DFT results

ordered InP$_{0.4}$As$_{0.6}$ (11-20) surface (space group R3m, No. 160), 6.4 Å thick layer
functional: PBEsol
surface energy: 0.63 J/m²

B$_2$AsN (space group P-4m2, No. 115)
functional: GFN1-xTB (tight binding)
volume: 9.6 Å³ per atom